We ran PET-OMAD-S (machine-learned potential) on Ag₂CuTaTe₄ (P4̄2m, tetragonal) and found that its lowest Γ-point phonon frequency excluding acoustic modes (imaginary reported as negative) is 39.27 1/cm, its κ_l,avg (300 K) is 1.882 W/(m·K), its 300 K lattice thermal conductivity (LTC) transverse to the c axis is 1.748 W/(m·K), its lattice thermal conductivity κ_L along c at 300 K is 2.148 W/(m·K) and its directionally averaged lattice thermal conductivity at 300 K without isotope scattering is 1.889 W/(m·K).